First-principles data

Calculations on scheelite-type BaWO₄ (I4₁/a) (initial space group I41/a) with r2SCAN meta-GGA yield an isotropic shear modulus μ (Hill approximation) of 26.13 GPa, an E_Hill of 68.95 GPa, a single-crystal elastic constant C11 of 99.30 GPa, a single-crystal elastic constant C12 of 58.30 GPa and a single-crystal elastic constant C13 of 44.25 GPa.
Calculations on TiSi₃NbC₅ (P3m1) (+1% strain applied along the [0001] axis) with r2SCAN meta-GGA yield a mean strain normal to the load axis of -0.216 %.
Calculations on LaYbH2O4 (Pm) (-1.6% biaxial strain in the (100) plane) with r2SCAN meta-GGA yield a photon energy at which the absorption coefficient reaches 10 μm⁻¹ of 5.465 eV, a reflectance R at λ = 589 nm of 10.26 %, a real refractive index (589 nm) of 1.943, an imaginary part of the refractive index at 589 nm of 0.000, a real refractive index (193 nm) of 2.502 and an imaginary part of the refractive index at 193 nm of 0.590.
With GGA-PBEsol, we obtain for Y₄AuCd (P4/mmm) (remark: without LO-TO splitting) a highest optical phonon frequency at Γ of 150 cm-1.
With PET-OMat-S (machine-learned potential), we obtain for URh2Si2 (I4/mmm) a formation energy per atom of -0.8 eV per atom.
With SCAN, we obtain for CsPF4 (C2) an electron effective mass m* of 1.33 m_0.
With HSE06 hybrid DFT, we obtain for Sc₂VAsO₈ (I4̄) (+1% strain applied along the [001] axis) a mean strain normal to the load axis of -0.217 %.
With PBEsol+DMFT, we obtain for NbN (Cmcm) (lattice parameters set to MoN values) a largest paramagnetic-state d-shell local moment at long times of 0.065 Bohr magnetons, a highest instantaneous on-site magnetic moment of the d electrons of 1.584 Bohr magnetons and a ratio of the quasiparticle effective mass to the band mass of 1.097.
With PET-MAD-S 1.6 (machine-learned potential), we obtain for Cd5Hg2Se7 (R3m) a formation energy per atom of -0.6 eV per atom.
Calculations on Nb₅W₂ (R3̄m) with GGA-PBEsol yield an electronic density of states near the Fermi level (within about 0.2 eV) of 0.966 states/eV per atom.
Calculations on V₅Rh₆Ni (Immm) (-2% strain applied along the [100] axis) with r²SCAN+rVV10 yield an electronic density of states near the Fermi level (within about 0.4 eV) of 0.927 states/eV per atom.
With GGA-PBEsol, we obtain for HgPb₄Se₅ (R3̄m) (remark: doubtful: the gap is so narrow that the bands may be inverted) a directional harmonic mean hole mass ⟨1/mh*⟩⁻¹ of 0.279 m_0.
Calculations on In₄Al₃P₆As (R3m) with PET-OMat-S (machine-learned potential) yield an isotropic shear modulus μ (Hill approximation) of 35.58 GPa, an E_Hill of 90.34 GPa, a single-crystal elastic constant C11 of 118.3 GPa, a single-crystal elastic constant C12 of 41.13 GPa, a single-crystal elastic constant C13 of 34.07 GPa and a single-crystal elastic constant C33 of 133.0 GPa.
With HSE06 hybrid DFT, we obtain for ZnGeP₂ (Fdd2) (remark: doubtful: two programs disagree under PBEsol) an imaginary part of the refractive index at 589 nm of 0.001.
With HSE06 hybrid DFT, we obtain for Ti4CoCu3 (I4mm) a volume per atom of 14 Å³ per atom.
Calculations on RuPd₃Co₂Si₃ (Amm2) with r2SCAN meta-GGA yield a net spin moment of 0.4 μ_B/atom.
Calculations on ordered Sn₀.₅Si₀.₁₂₅Ge₀.₃₇₅ (R3m) with r2SCAN meta-GGA yield a formation energy per atom of 0.1 eV per atom.
Calculations on Ti₂RuFeO₆ (Cm) with HSEsol yield a largest atomic spin magnetic moment of 3.657 Bohr magnetons.
Calculations on ordered CdTe₀.₃₇₅Se₀.₆₂₅ (Cm) with DFT-LDA (remark: doubtful: it includes the strain energy of another functional's geometry) yield a formation energy per atom of -0.3 eV per atom.
With GGA-PBEsol, we obtain for ordered InP₀.₈₇₅Sb₀.₁₂₅ (P4̄m2) (lattice parameters set to In₈As₇Sb values) a single-crystal elastic constant C44 of 35.52 GPa, a ν_VRH of 0.212, a polycrystalline longitudinal sound velocity of 4.128 km/s, a transverse elastic wave velocity in the polycrystal of 2.496 km/s and a Debye temperature (elastic) of 267.5 K.
Calculations on Pt₄AuNi₅ (P4/mmm) with PET-OMat-S (machine-learned potential) yield a volume per atom of 14 Å³ per atom.
Calculations on MgNbFeAl (F4̄3m) with GGA-PBEsol (remark: without LO-TO splitting) yield a highest optical phonon frequency at Γ of 390 cm-1.
Calculations on Ru4Cu3Ag2 (Imm2) (at 6 GPa) with r2SCAN meta-GGA yield a computed energy gap of 0.0 eV.
Calculations on TaAsTe (Immm) with r2SCAN meta-GGA yield an electronic density of states near the Fermi level (within about 0.2 eV) of 0.457 states/eV per atom.